Calculated properties

orthorhombic Sr$_3$HfTaNbO$_9$ (Amm2) / PBE (remark: doubtful: it includes the strain energy of another functional's geometry) / formation energy -3.0 eV atom⁻¹
orthorhombic Ba$_8$Bi$_2$AsP (Amm2) / PBE / formation energy -0.8 eV atom⁻¹
monoclinic SnGeSi$_4$O$_{12}$ (C2) / MACE-MPA-0 (machine-learned potential) / formation energy -2.5 eV atom⁻¹
Pb2SeSO6 (Pm) / optB88-vdW / formation energy -1.2 eV atom⁻¹
orthorhombic Ni$_6$InSnBiSb (Pmm2) / revPBE (remark: doubtful: it includes the strain energy of another functional's geometry) / formation energy 0.0 eV atom⁻¹
monoclinic As$_2$Sb$_2$SeTe$_5$ (Pm), 2D sheet, thickness 1 layer / PBEsol+D3(BJ) / formation energy 0.1 eV atom⁻¹
Ni2AuIn2 (P3m1) / PBE (remark: doubtful: it includes the strain energy of another functional's geometry) / formation energy -0.1 eV atom⁻¹
Bi$_5$SbTe$_9$, 2D sheet / r2SCAN+D4 / formation energy -0.2 eV atom⁻¹
monoclinic Sn$_3$S$_2$Se$_4$ (Cm), 2D sheet, thickness 1 layer / PET-OMat-S+D3(BJ) (machine-learned potential) / formation energy -0.3 eV atom⁻¹
tetragonal KAgIn$_2$Se$_4$ (I$\bar{4}$) / r2SCAN (remark: doubtful: it includes the strain energy of another functional's geometry) / formation energy -0.7 eV atom⁻¹
orthorhombic LiInSe$_2$ (Pna2$_1$) / PBEsol / formation energy -0.8 eV atom⁻¹
tetragonal Au$_2$BrCl (I$\bar{4}$m2) / r2SCAN+D3(BJ) (remark: doubtful: it includes the strain energy of another functional's geometry) / formation energy -0.3 eV atom⁻¹
rhombohedral Gd$_2$ThFe$_9$ (R3m) / PET-OMat-S (machine-learned potential) / formation energy 0.0 eV atom⁻¹
monoclinic WMoSi$_4$ (C2/m) / PBE (remark: doubtful: it includes the strain energy of another functional's geometry) / formation energy -0.4 eV atom⁻¹
Sb2SSeTe (No. 160) / PET-MAD-S 1.6+D3(BJ) (machine-learned potential) / formation energy -0.2 eV atom⁻¹
orthorhombic MoMn (Cmmm) / PET-OMat-S (machine-learned potential) / formation energy 0.1 eV atom⁻¹